DFT results

crystal & space group & theory & specific surface energy [J m⁻²] \\
\hline
Ag$_{8}$In$_{7}$Se$_{8}$Te$_{8}$Zr(2 2 $\bar{1}$) slab & No. 5 & r²SCAN+rVV10 & 0.42 \\
CrPd$_{8}$(1 0 0) slab & No. 139 & DFT (r2SCAN) & 1.84 \\